Simulation summary

PBEsol predicts that tetragonal GaBP₂ in P-4m2, tetragonal has a bulk modulus of 118 GPa.
PET-OMAD-S (machine-learned potential) gives trigonal LaInAlGe₂ in P3m1, trigonal a bulk modulus of 63 GPa.
BEEF-vdW predicts that cubic Pt₂CuLi in Fm-3m, cubic has a bulk modulus of 134 GPa.
PBEsol predicts that tetragonal KYF₄ in P4/mmm, tetragonal has a bulk modulus of 69 GPa.